{"compound": "PtNi2Ag3O6 (platinum nickel silver oxide)", "space_group": "C2/m, no. 12", "system": "neutral Ni-on-Ag antisite defect (site 1 of 2), supercell of 36 atoms", "method": "HSE06 hybrid DFT", "remark": "doubtful", "net magnetic moment of the simulation cell (spin only) [μB]": 8, "largest single-site spin moment (m_max) [μB]": 1.660}
{"compound": "SrPO3F", "space_group": "P2_1/c, no. 14", "method": "GW (G₀W₀@r²SCAN)", "calculated maximum gap around the Fermi energy [eV]": 8.649, "calculated gap between the highest occupied and lowest unoccupied levels [eV]": 8.649}